Simulation summary

| compound | system | method | remark | result |
|---|---|---|---|---|
| amorphous gallium zinc oxide with an atomic Ga:Zn ratio of 1:5 | Zn atom (bonded to 4 O; 2.46 Å from the defect) at interstitial H (charge -1; as a hydroxyl; nearest metals Zn at 2.5 Å, Zn at 2.5 Å, Zn at 2.8 Å, Zn at 2.9 Å and Ga at 3.0 Å) | HSE06 on r2SCAN geometries | such values missed their lab check; a learned potential made the glass; metals trap two of the electrons, and in HSE06 such forms are almost never as stable as charge +1; includes a lasting rearrangement of the glass | ⁶⁷Zn NMR quadrupolar coupling parameter C_Q -20.9 MHz |
| a-In–Ga–Zn–O with cation ratio In:Ga:Zn = 1:3:6 | Zn atom (bonded to 4 O; 2.81 Å from the defect) at an O vacancy holding one H (charge +1; as H on metal; the missing O was bonded to 4 Zn; nearest metals Zn at 1.8 Å, Zn at 2.1 Å, Zn at 2.7 Å, Zn at 2.8 Å and Ga at 3.5 Å) | HSE06 on r2SCAN geometries | such values missed their lab check; a learned potential made the glass | ⁶⁷Zn NMR quadrupolar coupling parameter C_Q 39.6 MHz |
| amorphous gallium zinc oxide with an atomic Ga:Zn ratio of 2:1 | Zn atom (bonded to 4 O; to 3 O without the defect; 3.70 Å from the defect) at an O vacancy holding one H (charge -1; as H on metal; the missing O was bonded to 2 Ga and 1 Zn; nearest metals Ga at 1.8 Å, Ga at 1.9 Å, Ga at 3.1 Å, Ga at 3.1 Å and Zn at 3.3 Å) | LAK on r2SCAN geometries | such values missed their lab check; a learned potential made the glass; metals trap two of the electrons | ⁶⁷Zn NMR quadrupolar coupling parameter C_Q 8.7 MHz |
| amorphous indium zinc oxide with an atomic In:Zn ratio of 1:3 | Zn atom (bonded to 4 O; 2.13 Å from the defect) at an O vacancy with one H 2.5 Å away (charge -1; as H on metal; the missing O was bonded to 1 In and 3 Zn; the metals nearest to the vacant site are Zn at 1.5 Å, Zn at 1.7 Å, In at 2.1 Å, Zn at 2.1 Å and Zn at 3.1 Å) | HSE06 on r2SCAN geometries | such values missed their lab check; a learned potential made the glass; it may ionize in a larger cell; metals trap two of the electrons, and in HSE06 such forms are almost never as stable as charge +1 | ⁶⁷Zn NMR quadrupolar coupling parameter C_Q 20.8 MHz |
| amorphous In-Ga-Zn oxide (In:Ga:Zn = 3:2:1) | Zn atom (bonded to 4 O at 1.93 to 2.06 Å), defect-free, quenched sample 4 | HSE06 on r2SCAN geometries | such values missed their lab check; a learned potential made the glass | ⁶⁷Zn NMR quadrupolar coupling parameter C_Q 22.1 MHz |
| amorphous indium zinc oxide with an atomic In:Zn ratio of 1:2 | Zn atom (neighbours O at 1.96, 1.97, 2.02 and 2.37 Å; H at 1.64 Å; nearest metal In at 2.97 Å; 1.64 Å from the defect) at interstitial H (charge -1; as H on metal; nearest metals Zn at 1.6 Å, In at 1.8 Å, Zn at 2.3 Å, Zn at 3.3 Å and In at 3.4 Å) | HSE06 on r2SCAN geometries | such values missed their lab check; a learned potential made the glass; usually not the lowest form at this charge; the sign means little, as η is near 1 | ⁶⁷Zn NMR quadrupolar coupling parameter C_Q 8.5 MHz; ηQ 0.92 |
| amorphous indium zinc oxide with an atomic In:Zn ratio of 1:5 | Zn atom (neighbours O at 1.97, 2.01 and 2.03 Å; H at 1.67 Å; nearest metal Zn at 2.67 Å; 1.67 Å from the defect) at an O vacancy holding one H (charge +1; as H on metal; the missing O was bonded to 4 Zn; nearest metals Zn at 1.9 Å, Zn at 2.0 Å, Zn at 2.2 Å, Zn at 2.3 Å and Zn at 2.7 Å) | r²SCAN | such values missed their lab check; a learned potential made the glass | ⁶⁷Zn NMR quadrupolar coupling parameter C_Q 11.2 MHz; ηQ 0.48 |
| amorphous gallium zinc oxide with an atomic Ga:Zn ratio of 1:1 | Zn atom (bonded to 4 O; 3.57 Å from the defect) at an O vacancy with one H 2.2 Å away (charge -1; as H on metal; the missing O was bonded to 2 Ga and 2 Zn; the metals nearest to the vacant site are Ga at 1.4 Å, Ga at 1.6 Å, Zn at 2.1 Å, Zn at 2.6 Å and Zn at 2.7 Å) | r²SCAN | such values missed their lab check; a learned potential made the glass; metals trap two of the electrons | ⁶⁷Zn NMR quadrupolar coupling parameter C_Q -13.0 MHz; ηQ 0.61 |